Simulation summary

crystal  symmetry  case  functional  remark  result
cubic C  Fd-3m  magnesium at a substitutional site neighboring boron at a substitutional site, charge -1, C3v symmetry, local vibrational mode: the only one, 2-fold degenerate  PBEsol at r2SCAN's lattice  -  mode frequency (harmonic) 1386 cm^-1
complexation of [Co(SO4)(H2O)5]⁺ by SO4²⁻ in aqueous solution, forming [Co(SO4)2(H2O)4]⁻ and releasing H2O  -  ligand, in any protonation state: sulfate  r2SCAN-D4/SMD//B3LYP-D4 with no outer waters  the same calculation in ωB97M-V/SMD missed its lab check; the method's mean absolute error on like measurements is 10.1 log units  base-10 logarithm of the binding constant K at 25 °C 17.3
reaction MoH2Cp2* → MoH2(cyclo[CCHCHCHCH])(Cp)* + H* on Mo(110) precovered with 10.3 CO per nm²  -  surface cell area 1.75 nm²  harmonic transition-state theory on RPBE//rev-vdW-DF2  an adsorbate's ring lies on the surface, and has nearly left its metal; an adsorbed state may be short-lived; the barrier may be far too high, as the path may not begin at the reactant's lowest pose; may be too fast, as any rise to the separated fragments isn't counted; the reactant is unbound in this method, so this means little  log10 of the forward rate constant in s⁻¹ at 200 °C 6.5; log10 of the forward rate constant in s⁻¹ at 300 °C 7.8; log10 of the forward rate constant in s⁻¹ at 400 °C 8.7
Pb2ZrTiO6  R3m  Ag on Zr's site  G₀W₀@r2SCAN + r2SCAN relaxation energies  less sure for a partly filled d or f shell; the host's gap is unsure; a doubtful quasiparticle; not converged with the cell's size; not checked against measurements  ε(0/+3) − E_v 0.66 eV
bulk InSb (F-43m) in which 6.25% of the antimony sites are occupied by silicon (impurity density 9.0×10²⁰ cm⁻³)  -  periodic impurity array (q = 0), undoped r2SCAN+rVV10 latt. params., w/o SOC  TASK on r2SCAN geometries  not checked against measurements  Fermi velocity relative to that of the undoped band, corrected for supercell zone folding 1; fraction of spectral weight remaining in the unfolded band at the Fermi surface (FS) 97 %; relative Si weight in the band's Fermi-surface states 3.4 %; Fermi-surface band character from the original atom on the dopant site, before substitution 4.9 %
amorphous In-Zn mixed oxide with a molar In-to-Zn ratio of 1:2  -  O atom (bonded to 4 Zn; 3.03 Å from the defect) at two interstitial H from a split H2 (charge 0; as one H on metal and a hydroxyl; the metals nearest to either H are Zn at 1.6 Å, Zn at 2.4 Å, Zn at 2.4 Å, Zn at 2.5 Å and In at 2.6 Å)  DFT (r2SCAN)  not checked against measurements; a learned potential made the glass; with the core hole its sign may differ  initial-state contribution to the O 1s binding energy shift from the average over O atoms in the defect-free film -0.16 eV; initial-state O 1s core-level binding energy shift relative to the same atom in the defect-free structure -0.02 eV
α-cristobalite SiO2(101) with 4.9 NH2 per nm²  -  etch step (*O)3Si(NH2) + HF(g) + HF(g) → (*O)2SiF(NH2) + *OH + HF(g) (HF breaking the Si-O back bond, with a second HF as the proton's relay), 1.63 nm² surface cell  HSE06-D3(BJ)//r2SCAN+rVV10  r2SCAN+rVV10 missed its lab check on barriers; a higher saddle may lie on the way; the surface is metastable, as it has a lower form  ΔE‡ relative to the adsorbed reactants 1.63 eV; transition-state energy relative to the separated reactants 0.23 eV; E_a,rev (from adsorbed products) 0.35 eV
amorphous In-Ga mixed oxide with a molar In-to-Ga ratio of 3:1  -  O atom (bonded to 1 In and 2 Ga at 1.87 to 2.27 Å), pristine, quenched model 5  LAK on r2SCAN geometries  such values missed their lab check; a learned potential made the glass  ¹⁷O QCC (C_Q) -3.99 MHz